## LiBa2AgAs2 in P-6m2
PET-MAD-S 1.6 (machine-learned potential) results
shear modulus (Hill average): 31.42 GPa
Young's modulus (Hill average): 75.87 GPa
elastic constant C11: 94.63 GPa
elastic constant C12: 22.45 GPa
elastic constant C13: 22.01 GPa
elastic constant C33: 70.28 GPa

## NiRu2 in P-3m1
optB88-vdW results
energy of formation: 0.14 eV per atom

## MgYCu4 in F-43m
WC results
density of states within about 0.2 eV of the Fermi level: 0.452 states/eV per atom

## Sb6S3Se2Te4 in Cm
PET-OMat-S+D3(BJ) (machine-learned potential) results
lowest optical phonon at the zone centre (negative if imaginary): 33.47 cm⁻¹

## KHF in C2/m
PBEsol+D4 results
lowest optical phonon at the zone centre (negative if imaginary): 68.48 cm⁻¹
mean electronic relative permittivity: 1.904
long-wavelength refractive index (mean over directions): 1.380

## K3Ca2F7 in I4/mmm
r²SCAN+D3(BJ)-ATM results
energy of formation: -3.59 eV per atom

## ZnMg3SeTe2S in Pm
PBEsol results
volume: 27.3 Å³ per atom

## GaAl3P3N in Amm2
PBEsol results
volume: 17.7 Å³ per atom

## Ta2NbTiS8 in Pmm2
HSE06+D3(BJ) results
remark: doubtful: the cell isn't fully relaxed
volume: 18.4 Å³ per atom

## AgZnSn in P63mc
AM05 results
density of states within about 0.2 eV of the Fermi level: 0.488 states/eV per atom

## Al4NAs2P in P3m1
HSE06 results
transverse speed of sound in a polycrystal: 3.167 km/s
elastic Debye temperature: 397.6 K

## Li2CdGeSe2S2 in P1
PBEsol results
static permittivity: 8.5

## CdHg3STe3 in Amm2
r2SCAN results
lowest optical phonon at the zone centre (negative if imaginary): 12.19 cm⁻¹

## Pt8B3C in P4/mmm
PBEsol results
lowest optical phonon at the zone centre (negative if imaginary): -174.2 cm⁻¹

## BrCl in Cm
r²SCAN+D3(BJ) results
highest zone-centre vibration of the computed cell: 357.3 cm⁻¹

## Ag2MgGeSeTe3 in Cm
AM05 results
remark: doubtful: the gap is so narrow that the bands may be crossed or inverted
calculated smallest direct gap: 0.101 eV